Calculated properties

Compound & Symmetry & System & Theory & Electron affinity (EA) [eV] \\
\hline
Sr2CaTeO6 & P21/c & (10-1) surface, ending in O over O and O, from the bulk band edges & r2SCAN meta-GGA & 2.22 \\
rock-salt CrN & Fm-3m & (311) surface, ending in half a plane of N over Cr, from the bulk band edges & r2SCAN meta-GGA & 4.67 \\
Zr$_2$CuNaF$_{11}$ (001) & P$\bar{1}$, no. 2 & terminated by a half layer of Na, with F beneath, from the bulk band edges & HSE06 hybrid DFT & 4.31 \\
HfBa$_2$Te$_2$S$_2$ (100) & I4/mmm, no. 139 & HfBa2Te2S2-terminated, with HfBa2Te2S2 beneath, from the bulk band edges & r2SCAN+rVV10 & 4.21 \\
CrCuCaS$_3$ (10$\bar{1}$) & P2$_1$/m, no. 11 & Ca-terminated, with S beneath, from the bulk band edges & r2SCAN meta-GGA & 1.98 \\
Ca$_4$CN$_4$ (102) & Pnma, no. 62 & terminated by N (out of CaN$_2$), with C (out of CaC), Ca (out of CaC), CaN, CaCN$_2$, CaN (out of CaN$_2$) and N beneath, from the bulk band edges & HSE06 hybrid DFT & 1.26 \\
Sc$_2$SrS$_4$ (100) & Pnma, no. 62 & Sr-terminated, with S beneath, from the bulk band edges & r2SCAN meta-GGA & 3.03 \\
Ga$_2$Sr$_3$P$_4$ (110) & C2/c, no. 15 & Sr-terminated, with P beneath, from the bulk band edges & HSE06 hybrid DFT & 1.51 \\
MnTlAs$_3$S$_6$ (10$\bar{1}$0) & P31c, no. 159 & terminated by a half layer of S, with S, As, Tl, As, S, 2 S, As, S, 2 Mn, S, As, 2 S, S, As, Tl, As, S, 2 S and S beneath, from the bulk band edges & r2SCAN meta-GGA & 3.78 \\
Nb$_3$LaO$_9$ (10$\bar{2}$) & P2$_1$/m, no. 11 & terminated by 2 O, with 2 O and LaO beneath, from the bulk band edges & HSE06 hybrid DFT & 4.38 \\
WYN$_3$ (001) & P2$_1$/m, no. 11 & N-terminated, with W beneath, from the bulk band edges & r2SCAN meta-GGA & 4.40 \\
CdKGeAs₂ & P-1, #2 & (010) surface plane, Cd-terminated, with 2 As beneath, from the bulk band edges & HSE06 hybrid DFT & 2.72 \\
Ba$_3$S$_4$I$_2$ (001) & C2/c, no. 15 & terminated by a half layer of S, with I, S, 3 Ba, S, I and 2 S beneath, from the bulk band edges & r2SCAN+rVV10 & 3.46 \\
CsSbClF$_3$ (112) & I$\bar{4}$2m, no. 121 & terminated by a half layer of Cl, with Cs beneath, from the bulk band edges & HSE06 hybrid DFT & 1.66 \\
Al$_2$Cs$_2$As$_2$O$_7$ (010) & Imm2, no. 44 & Cs$_2$O-terminated, with AlO beneath, from the bulk band edges & r2SCAN meta-GGA & -0.11 \\
strontium selenogallate (010) & Cccm, no. 66 & terminated by a half layer of Sr, with Se beneath, from the bulk band edges & r2SCAN+rVV10 & 2.22 \\